First-principles data

HSE06-D3(BJ)//r²SCAN+rVV10 gives the reaction AsH3(g) → AsH2* + H* (dissociative adsorption; AsH2 goes to the In atom and H to the P atom) at the two atoms of one dimer (bare In and bare P) on clean InP(001) with the (2×4) mixed-dimer reconstruction (surface cell area 2.77 nm²) (remark: r2SCAN+rVV10 missed its lab check on barriers) an activation barrier (from the adsorbed state) of 0.90 eV, a transition-state energy (relative to the separated reactants) of 0.25 eV and a reverse barrier of 1.40 eV.

ωB97M-V//r²SCAN+rVV10 with a CCSD(T) cluster correction gives the etch step (*Si)3SiH + H2O(g) + NH3(g) → (*Si)3Si(OH) + H2(g) + NH3(g) (H2O replacing H, with NH3 as the proton's relay) on Si(111), with one H on each top Si atom (1.15 nm² cell) (remark: r2SCAN+rVV10 missed its lab check on barriers; a higher saddle may lie on the way; the saddle covers only part of the step) an activation barrier (from the adsorbed state) of 1.11 eV, a transition-state energy (relative to the separated reactants) of 0.60 eV and a reverse barrier (from the adsorbed products) of 1.36 eV.

r²SCAN+rVV10 predicts that the reaction H* + H* → H2(g) (recombinative desorption) at two top atoms that surface each other across a trough (Ga-H and N-H) on otherwise unpassivated GaN(10-10) surface (surface cell area 1.32 nm²) (remark: this method missed its lab check on barriers) has an activation barrier of 1.40 eV, a reverse barrier (from the adsorbed products) of 0.12 eV and an overall barrier (largest rise from any state to a later one, desorption included) of 1.44 eV.

rev-vdW-DF2//r²SCAN+rVV10 predicts that the reaction Cl* + SiH3* → SiH3Cl (ligand's removal by a reducing agent's fragment; following SiH3Cl → SiH3* + Cl*; the grafted Si is bonded to three Ru of the surface) on unpassivated Ru(0001) surface (surface cell area 1.01 nm²) (remark: not checked against measurements; other bonds change too) has an activation barrier (from the start of the path) of 0.81 eV and a reverse barrier (from the adsorbed products) of 0.11 eV.

rev-vdW-DF2//r²SCAN+rVV10 predicts that the ligand transfer O* + COCl2 → O-COCl* + Cl*, which hands Cl to a top Hf atom (originally bonded to 5 O) on adsorbate-free amorphous HfO₂ (surface unit cell of 1.19 nm²) (remark: not checked against measurements; one patch of a glass that a learned potential made) has an activation barrier (from the adsorbed state) of 0.35 eV, a transition-state energy (relative to the separated reactants) of -0.55 eV and a reverse barrier of 2.34 eV.

rev-vdW-DF2//r²SCAN+rVV10 predicts that the etch step (*Ge)2(*SiH)GeH + Cl2(g) → (*Ge)2GeHCl + *SiHCl (Cl2 breaking the Ge-Si dimer bond) on Si₀.₅Ge₀.₅(100)-(2×1), with one H on each dimer atom (surface unit cell of 1.22 nm²) (remark: r2SCAN+rVV10 missed its lab check on barriers; a lower path may exist; one random arrangement of the alloy) has an activation barrier (from the adsorbed state) of 0.18 eV, a transition-state energy (relative to the separated reactants) of -0.08 eV, a reverse barrier of 2.95 eV and an overall barrier (largest rise from any state to a later one) of 0.18 eV.

rev-vdW-DF2//r²SCAN+rVV10 gives the ligand transfer F* + AlCl(CH3)2 → CH3* + AlFCl(CH3), which hands CH3 to a top Hf atom (originally bonded to 6 F) on HfF₄(100) (surface unit cell of 1.52 nm²) (remark: r2SCAN+rVV10 missed its lab check on barriers; a higher saddle may lie on the way; a lower path may exist; the barrier may be largely the molecule's release from another site) an activation barrier (from the adsorbed state) of 1.17 eV, a transition-state energy (relative to the separated reactants) of -0.28 eV, a reverse barrier (from the adsorbed products) of 0.87 eV and an overall barrier (largest rise from any state to a later one, desorption included) of 1.82 eV.

r²SCAN+rVV10 gives the reaction HfCp(NMe2)3 → Hf(NMe2)3* + C5H5* (HfCp(NMe2)3 = (cyclopentadienyl)tris(dimethylamido)hafnium) on clean (110) facet of Mo (1.12 nm² surface unit cell) (remark: this method missed its lab check on barriers; a higher saddle may lie on the way; crowded by its periodic images; the saddle covers only part of the step) an activation barrier (from the adsorbed state) of 0.87 eV and a transition-state energy (relative to the separated reactants) of -2.44 eV.

rev-vdW-DF2//r²SCAN+rVV10 predicts that the reaction Mo(PhEt)2 → C16H19Mo* + H* (by C-H scission; Mo(PhEt)2 = bis(ethylbenzene)molybdenum) on clean (110) facet of W (1.13 nm² surface unit cell) (remark: r2SCAN+rVV10 missed its lab check on barriers; a lower, reacted state exists; crowded by its periodic images; the adsorbed molecule has a nearly broken bond) has an activation barrier (from the adsorbed state) of 0.82 eV.

HSE06-D3(BJ)//r²SCAN+rVV10 gives the reaction O-H* + SiMe3(NMe2) → O-SiMe3* + HNMe2 (SiMe3(NMe2) = (dimethylamino)trimethylsilane) on amorphous Ta2O5 with 4.7 OH per nm² (1.27 nm² cell) (remark: r2SCAN+rVV10 missed its lab check on barriers; a lower path may exist; one patch of a glass that a learned potential made; the slab has a lower form) an activation barrier (from the adsorbed state) of 0.60 eV and a transition-state energy (relative to the separated reactants) of -0.84 eV.

RPBE//r²SCAN+rVV10 gives the reaction PH3(g) + H* → PH2* + H2(g) (exchange with a surface group; the two bonds swap partners) at a surface Ge atom on H-covered Ge(111) (1.25 nm² cell) (remark: not checked against measurements) an activation barrier (from the adsorbed state) of 2.00 eV, a transition-state energy (relative to the separated reactants) of 2.13 eV, a reverse barrier (from the adsorbed products) of 2.21 eV and an overall barrier (largest rise from any state to a later one, desorption included) of 2.13 eV.

RPBE//r²SCAN+rVV10 predicts that the etch step (*O)SiF3 + HF(g) → *OH + SiF4(g) (HF breaking the last Si-O back bond; once the site has reacted with 1 HF) on amorphous SiO2 with 4.1 OH per nm² (at a site where one Si atom starts bonded to F at 1.56, F at 1.57, F at 1.57, O at 1.59 Å, 1.45 nm² cell) (remark: r2SCAN+rVV10 missed its lab check on barriers; one patch of a glass that a learned potential made; one site of one small amorphous model; the saddle covers only part of the step; the surface is metastable, as it has a lower form) has an activation barrier (from the adsorbed state) of 1.51 eV, a transition-state energy (relative to the separated reactants) of 1.13 eV and a reverse barrier (from the adsorbed products) of 1.18 eV.

rev-vdW-DF2//r²SCAN+rVV10 predicts that the etch step (*NH)2(*O)Si(OH) + HF(g) → (*NH)(*O)SiF(OH) + *NH2 (HF breaking the Si-N back bond) on NH₂/OH/NH-terminated a-Si₂N₂O (1.7, 3.4 and 3.4 groups/nm², respectively) (Si center, neighbors before reaction O (1.62 Å), O (1.66 Å), N (1.70 Å) and N (1.73 Å), scission of the 1.73 Å bond, 1.18 nm² cell) (remark: r2SCAN+rVV10 missed its lab check on barriers; a higher saddle may lie on the way; its edge-sharing tetrahedra may be unusually reactive; one patch of a glass that a learned potential made; one site of one small amorphous model; the surface is metastable, as it has a lower form) has an activation barrier (from the adsorbed state) of 0.96 eV, a transition-state energy (relative to the separated reactants) of 0.14 eV and a reverse barrier of 1.02 eV.

RPBE//r²SCAN+rVV10 gives the etch step (*N)SiF3 + H2O(g) + H2O(g) → *NH + H2O(g) + SiF3(OH)(g) (H2O breaking the last Si-N back bond, with a second H2O as the proton's relay; once the site has reacted with 2 HF; the site also has a dative bond) on β-Si₃N₄(0001) with a NH₂ coverage of 6.0 nm⁻² and a NH coverage of 6.0 nm⁻² (surface unit cell of 1.50 nm²) (remark: r2SCAN+rVV10 missed its lab check on barriers; a higher saddle may lie on the way; other bonds change too; the reference surface relaxed to a lower form) an activation barrier (from the adsorbed state) of 1.38 eV and a transition-state energy (relative to the separated reactants) of 0.99 eV.

r²SCAN+rVV10 predicts that the etch step Cl2(g) → Cl (on 1 O and 1 Zr) + Cl (on 2 Zr) (Cl2 breaking its Cl-Cl bond) on bare monoclinic ZrO2(-111) (1.33 nm² cell) (remark: not checked against measurements; no saddle was found; the barrier from the intact adsorbed state is unknown) has an activation barrier (from the start of the path) of 0.00 eV.

RPBE//r²SCAN+rVV10 predicts that the etch step *Rh + *O → RhO(g) (the Rh is an adatom, and takes O from the terrace) on Rh(111) with 1.0×10¹⁴ O/cm² on its terrace (surface unit cell of 0.99 nm²) (remark: not checked against measurements; its electronic state is in doubt; r2SCAN+rVV10's magnetism here may be an artefact) has an activation barrier of 0.35 eV and a reverse barrier (from the adsorbed products) of 0.14 eV.

r²SCAN+rVV10 predicts that the reaction O-H* + SnI4 → O-SnI3* + HI (first ligand exchange) on hydroxylated wurtzite ZnO(0001) surface with a bridging OH density of 5.6 nm⁻² (surface cell area 1.08 nm²) (remark: this method missed its lab check on barriers; the polar slab has an unscreened field) has an activation barrier (from an intermediate) of 2.43 eV, a transition-state energy (relative to the separated reactants) of -1.09 eV, a reverse barrier (from an intermediate) of 0.96 eV and an overall barrier (largest rise from any state to a later one, desorption included) of 2.44 eV.

r²SCAN+rVV10 gives the etch step F2(g) → F (on 1 Al) + F (on 1 O) (F2 breaking its F-F bond) on bare α-Al2O3(0001) (1.37 nm² cell) (remark: not checked against measurements; no saddle was found) an activation barrier (from the start of the path) of 0.00 eV.

HSE06-D3(BJ)//r²SCAN+rVV10 predicts that the etch step *Al + *NH2 + HF(g) → *Al-F + NH3(g) (HF turning NH2 into NH3) on AlN(10-10) with coadsorbed NH₂ (one on each surface Al) and H (one on each surface N) (0.93 nm² supercell) (remark: not checked against measurements; a higher saddle may lie on the way; the saddle covers only a later part of the step) has an activation barrier (from the start of the path) of 0.62 eV and a transition-state energy (relative to the separated reactants) of -0.41 eV.

r²SCAN+rVV10 predicts that the reaction C2H5* → H* + C2H4(g) (β-hydride elimination; the group's β H atom goes to a surface P atom that is bonded to its site) at the two atoms of one dimer (Ga-C2H5 and bare P) on otherwise adsorbate-free GaP(001) in the 2×4 mixed-dimer structure (surface cell area 2.36 nm²) (remark: not checked against measurements) has an activation barrier of 1.05 eV, a reverse barrier (from the adsorbed products) of 0.31 eV and an overall barrier (largest rise from any state to a later one, desorption included) of 1.08 eV.

rev-vdW-DF2//r²SCAN+rVV10 gives the reaction C5H5* → C5H4* + H* (ligand's decomposition on a metal; following CpH → C5H5* + H) on unpassivated Ir(111) surface (surface cell area 1.02 nm²) an activation barrier of 1.20 eV and a reverse barrier of 0.37 eV.

rev-vdW-DF2//r²SCAN+rVV10 gives the reaction SiMe3Cl → SiMe3* + Cl* (dissociative adsorption) on TiN(100) surface, no adsorbates or surface termination groups (surface cell area 1.16 nm²) (remark: r2SCAN+rVV10 missed its lab check on barriers; its electronic state is in doubt) an activation barrier (from the adsorbed state) of 0.90 eV, a transition-state energy (relative to the separated reactants) of 0.33 eV, a reverse barrier of 0.98 eV and an overall barrier (largest rise from any state to a later one) of 0.90 eV.

rev-vdW-DF2//r²SCAN+rVV10 gives the reaction HfCp2Cl2 → Hf(C5H5)2Cl* + Cl* (HfCp2Cl2 = dichlorobis(cyclopentadienyl)hafnium) on Cu₂O(100) with 5.6×10¹⁴ cm⁻² bridging OH (copper native oxide model) (1.43 nm² surface unit cell) (remark: r2SCAN+rVV10 missed its lab check on barriers) an activation barrier (from the adsorbed state) of 0.33 eV and a transition-state energy (relative to the separated reactants) of -0.61 eV.

r²SCAN+rVV10 predicts that the reaction O-H* + O-Sn(NMe2)3* → (O)2Sn(NMe2)2* + HNMe2 (later ligand exchange; following O-H* + Sn(NMe2)4 → O-Sn(NMe2)3* + HNMe2; the grafted Sn is bonded to one O and one OH of the surface) on hydroxylated rutile-SnO₂(110) carrying 4.7 terminal OH nm⁻² and 4.7 bridging OH nm⁻² (surface cell area 1.29 nm²) (remark: this method missed its lab check on barriers; a lower path may exist; sensitive to the slab's thickness) has an activation barrier of 0.34 eV.

ωB97M-V//r²SCAN+rVV10 predicts that the reaction O-H* + SiMe3(NMe2) → O-SiMe3* + HNMe2 (SiMe3(NMe2) = (dimethylamino)trimethylsilane) on 4H-SiC(0001), with one OH on each top Si atom (0.98 nm² cell) (remark: r2SCAN+rVV10 missed its lab check on barriers; a higher saddle may lie on the way; on the hexagonally stacked one of this polytype's two terraces) has an activation barrier (from the adsorbed state) of 1.61 eV and a transition-state energy (relative to the separated reactants) of 0.92 eV.

RPBE//r²SCAN+rVV10 predicts that the reaction HCOOH → CHO2* + H* (by C-H scission) on clean (111) facet of Cu (0.88 nm² surface unit cell) (remark: r2SCAN+rVV10 missed its lab check on barriers) has an activation barrier (from the adsorbed state) of 1.42 eV and a transition-state energy (relative to the separated reactants) of 1.56 eV.

RPBE//r²SCAN+rVV10 gives the reaction B(C2H5)3(g) → B(C2H5)2* + C2H5* (dissociative adsorption; B(C2H5)2 goes to the N atom and C2H5 to the In atom) at two bonded surface atoms (bare In and bare N) on clean InN(10-10) (1.61 nm² cell) (remark: r2SCAN+rVV10 missed its lab check on barriers) an activation barrier (from the adsorbed state) of 0.38 eV, a transition-state energy (relative to the separated reactants) of 0.36 eV and a reverse barrier of 1.61 eV.

RPBE//r²SCAN+rVV10 gives the ligand transfer F* + SiCl4 → Cl* + SiFCl3, which hands Cl to a top Ca atom (originally bonded to 7 F) on CaF₂(111) (surface unit cell of 1.52 nm²) (remark: r2SCAN+rVV10 missed its lab check on barriers; this method's largest rise lies between other states) an activation barrier (from the adsorbed state) of 0.43 eV, a transition-state energy (relative to the separated reactants) of 1.13 eV, a reverse barrier (from an intermediate) of 1.24 eV and an overall barrier (largest rise from any state to a later one, desorption included) of 1.13 eV.

PBE0-D3(BJ) on r²SCAN+rVV10 geometries predicts that the reaction Si-C + HF → Si-F + H-C of one molecule with one Si-C bond in a-SiBCN containing 8 at.% H (Si₂₈B₂₄N₅₄C₈H₁₀ cell) (single site selected for low ETS, d(Si–C) = 1.82 Å, attacked Si bonded to 3 N + 1 C, leaving C to 1 B + 2 Si at θ = 106°, 133° from this bond) (remark: barely checked against measurements; the glass is a bond-switching model; other bonds change too; this glass's gap and easiest reactions may be those of defects; probably about 0.2 eV too low, to judge by coupled cluster on molecules; the attacked bond doesn't fully break) has an activation barrier (from the molecule's lowest state beside the bond) of 0.29 eV.

ωB97M-V//r²SCAN+rVV10 predicts that the etch step CH3F(g) → CH3 (on 1 O) + F (on 2 Sr) (CH3F breaking its C-F bond) on pristine tetragonal SrTiO₃(001) with SrO termination (surface unit cell of 1.21 nm²) (remark: not checked against measurements) has an activation barrier (from the adsorbed state) of 2.18 eV, a transition-state energy (relative to the separated reactants) of 1.74 eV and a reverse barrier of 3.42 eV.

ωB97M-V//r²SCAN+rVV10 gives the reaction O-H* + O-Hf(NMe2)3* → (O)2Hf(NMe2)2* + HNMe2 (later ligand exchange; following O-H* + Hf(NMe2)4 → O-Hf(NMe2)3* + HNMe2; the grafted Hf is bonded to one O and two OH of the surface) on hydroxylated hexagonal La₂O₃(0001) surface with 10.0 OH/nm² (surface cell area 1.20 nm²) (remark: r2SCAN+rVV10 missed its lab check on barriers) an activation barrier of 0.37 eV, a reverse barrier (from the adsorbed products) of 0.83 eV and an overall barrier (largest rise from any state to a later one, desorption included) of 0.79 eV.